Calculated properties

Be-site Ni (Ni_Be) in bromellite (BeO) was studied in DD-RSH-CAM, where its r_min(Ni–O), charge state q = +2 equals 1.79 angstrom, its magnitude of the Ni displacement from its lattice site for defect charge +2 equals 0.01 angstrom, its r_min(Ni–O), charge state q = +1 equals 1.79 angstrom, its magnitude of the Ni displacement from its lattice site for defect charge +1 equals 0.05 angstrom, its r_min(Ni–O), charge state q = 0 equals 1.88 angstrom and its magnitude of the Ni displacement from its lattice site for defect charge 0 equals 0.09 angstrom. Ni on Hf's site in monoclinic HfO2 (P21/c) was studied in DD-RSH-CAM, where its r_min(Ni–O), charge state q = +2 equals 1.91 angstrom, its magnitude of the Ni displacement from its lattice site for defect charge +2 equals 0.44 angstrom, its r_min(Ni–O), charge state q = +1 equals 1.86 angstrom, its magnitude of the Ni displacement from its lattice site for defect charge +1 equals 0.46 angstrom, its r_min(Ni–O), charge state q = 0 equals 1.91 angstrom and its magnitude of the Ni displacement from its lattice site for defect charge 0 equals 0.31 angstrom. Within HSE06, Y-site Ni (Ni_Y) in bixbyite O₃Y₂ (Wyckoff 8a site, 6-fold coordinated by O, mean neighbour distance 2.28 Å) (remark: this charge state isn't settled) is found to have a r_min(Ni–O), charge state q = +3 of 1.84 angstrom, a magnitude of the Ni displacement from its lattice site for defect charge +3 of 0.29 angstrom, a r_min(Ni–O), charge state q = +1 of 1.97 angstrom, a magnitude of the Ni displacement from its lattice site for defect charge +1 of 0.00 angstrom, a r_min(Ni–O), charge state q = 0 of 2.01 angstrom and a magnitude of the Ni displacement from its lattice site for defect charge 0 of 0.01 angstrom. Ni on Ga's site in β-Ga2O3 (C2/m) (on the 4i site with 6 O neighbours at a mean 2.00 Å) was studied in r²SCAN, where its r_min(Ni–O), charge state q = +1 equals 1.88 angstrom, its magnitude of the Ni displacement from its lattice site for defect charge +1 equals 0.08 angstrom, its r_min(Ni–O), charge state q = 0 equals 1.87 angstrom, its magnitude of the Ni displacement from its lattice site for defect charge 0 equals 0.06 angstrom, its r_min(Ni–O), charge state q = -1 equals 1.99 angstrom and its magnitude of the Ni displacement from its lattice site for defect charge -1 equals 0.05 angstrom.